| Compound | Theory | Shortest distance from Ti to another atom [Å] |
|---|---|---|
| monoclinic titanium monoxide | LDA | 1.956 |
| baddeleyite titanium dioxide | PBE | 1.870 |